First-principles data

| formula | case | method | remark | result |
|---|---|---|---|---|
| F solute atom in the Σ9 (221)/[1-10] symmetric tilt GB of face-centred cubic Rh | areal solute density 1/0.87 nm⁻² | r2SCAN | not checked against measurements; the host has moments that may be an artifact | surface segregation energy from a substitutional site in bulk Rh, solute left at its as-cleaved site (negative if bound) -3.15 eV |
| P at the Rh(111)/β-Si3N4(0001) coincidence interface | one impurity atom per 1.56 nm², near-coincidence match of 25:3 surface cells, in-plane rotation 30°, misfit accommodated by straining Si3N4 2% and 2% | r2SCAN | not checked against measurements; an idealized interface, with no sites tried inside the Si3N4; the host has moments that may be an artifact; may not be fully relaxed | solute segregation energy to the free Rh fracture surface relative to a substitutional site in bulk Rh (negative if bound) -1.87 eV |
| Si at the coherent Rh(111)/Ru(0001) interface | 0.75 nm² of interface per solute atom, supercell with 1:1 surface cells, rotation angle 0°, in-plane strains in Ru of -0.6% and -0.6% | r2SCAN | not checked against measurements; an idealized interface, with no sites tried inside the Ru; the host has moments that may be an artifact; the conductor would break within itself first | solute segregation energy to the free Rh fracture surface relative to a substitutional site in bulk Rh (negative if bound) -0.55 eV |
| Ni segregant at the O-terminated Rh(111)/SiO2(0001) coincidence interface (SiO2 as α-quartz) | one impurity atom per 0.81 nm², near-coincidence match of 13:4 surface cells, in-plane rotation 13.9°, misfit accommodated by straining SiO2 -1.5% and -1.5% | r2SCAN | not checked against measurements; an idealized interface, with no sites tried inside the SiO2; the host has moments that may be an artifact; the fracture surfaces are metastable; the bare oxygen-rich face may have a lower form | solute segregation energy to the free Rh fracture surface relative to a substitutional site in bulk Rh (negative if bound) -0.69 eV |
| F segregant at the Ta-terminated Rh(111)/WC-type TaN(0001) coincidence interface | one impurity atom per 1.00 nm², near-coincidence match of 16:13 surface cells, in-plane rotation 13.9°, misfit accommodated by straining TaN 1.5% and 1.5% | r2SCAN | not checked against measurements; an idealized interface, with no sites tried inside the TaN; the host has moments that may be an artifact; the conductor would break within itself first | free-surface segregation energy of a substitutional solute in bulk rhodium, segregated to the TaN fracture surface (negative if bound) -6.16 eV |
| S at the Rh(111)/α-Al2O3(0001) coincidence interface with Al-terminated α-Al2O3 | one impurity atom per 0.75 nm², near-coincidence match of 3:1 surface cells, in-plane rotation 30°, misfit accommodated by straining Al2O3 -2.2% and -2.2% | r2SCAN | not checked against measurements; an idealized interface, with no sites tried inside the Al2O3; the cell's two interfaces act on each other across the thin layer; the host has moments that may be an artifact | solute segregation energy to the free Rh fracture surface relative to a substitutional site in bulk Rh (negative if bound) -3.52 eV |